DFT results

monoclinic CrLi₄O₆V (space group C2) / r²SCAN+U shifted to the HSE06 gap / calculated absorption threshold measured from the band-gap energy 0.06 eV / photon energy at which the direct absorption coefficient reaches 10 μm⁻¹ 2.64 eV / 589 nm absorption coefficient due to k-conserving transitions 0.00 per μm / ideal solar cell efficiency for a 0.5 μm thick absorber with direct absorption only 10.3 %